According to DFT-r2SCAN, a Mo-for-Ti substitution (Mo_Ti) (site 2 of 2) in D024 TiPd3 (1 out of 12) has a substitution energy of 3.23 eV. According to r²SCAN+rVV10, Ru2FeAl [P4/mmm, no. 123] has a DOS within ~0.4 eV of EF of 0.588 states/eV per atom, a spin polarisation near the Fermi level of 18.93 % and a highest spin magnetic moment among all atomic sites of 2.992 μB. At the DFT-PBEsol level, Sc substituting for Zr in CaZrCu2 [P4/mmm] (1 in 8) shows a DOS within ~0.4 eV of EF of 0.777 states/eV per atom. At the DFT-HSE06 level, CsPSSe2 [Immm, no. 71] shows a lattice parameter a of 7.532 Å, a b of 9.637 Å, a unit-cell parameter c of 9.890 Å, a theoretical density of 3.274 g/cm3, a mean nearest-neighbour (NN) spacing of 2.474 Å and a minimum interatomic distance of 2.127 Å.